Simulation summary

Formula	Space group	Case	Theory	Computed band gap [eV]	observed
W3NbS7Se	Cm	+1% uniaxial strain along [100]	PBE+D3(BJ)	0.0	-
cubic ZnS	-	-3.6% biaxial strain in the (001) plane	GW (G0W0@LDA)	3.4	ZnS (sphalerite, F-43m): band gap = 3.8 eV (p-type)